Computed values

Within PBEsol, BaSr2S3 (space group C2/c) is found to have a formation energy of -2.17 eV per atom.
Within HSE06, Cs2CdPH (space group P21/m) (remark: doubtful: it includes the strain energy of another functional's geometry) is found to have a formation energy of -0.28 eV per atom.
VMoNi4 (space group Pmmn) was studied in LDA, where its formation energy equals -0.21 eV per atom.
Within HSE06, Sr2SnTe3 (space group P-3m1) is found to have a formation energy of -1.36 eV per atom.
Ba3Tl2O6 (space group I4/mmm) was studied in LDA (remark: doubtful: it includes the strain energy of another functional's geometry), where its formation energy equals -2.21 eV per atom.
Within r²SCAN, LiScSn2O6 (space group R3) is found to have a formation energy of -2.41 eV per atom.
Within r2SCAN+rVV10, LaAgAuGa2 (space group P4/nmm) is found to have a formation energy of -0.56 eV per atom.
Within BLYP, Ba2SrRhSe6 (space group Fm-3m) (remark: doubtful: it includes the strain energy of another functional's geometry) is found to have a formation energy of -1.19 eV per atom.